formula  space group  theory  absorption of a small sphere in water (400 to 700 nm) [μm²/μm³]  absorption of a small sphere in water (700 to 1350 nm) [μm²/μm³]
TaNi5Zn4  P4/mmm, tetragonal  r²SCAN  22  4.9
BaCu3In2  Cmcm  r²SCAN  20  4.7